Calculated properties

With LDA, we obtain for MoSTe (P-3m1, no. 164) (+1.6% biaxial strain in the (0001) plane) an energy relative to the unstrained structure of 7.231 meV atom⁻¹ and a mean biaxial stress (tension positive) of 3.410 GPa.
With GGA-PBEsol, we obtain for ZrTiWSi6 (zirconium titanium tungsten silicide) (P2, no. 3) an electronic density of states near the Fermi level (within about 0.2 eV) of 0.254 states/eV per atom.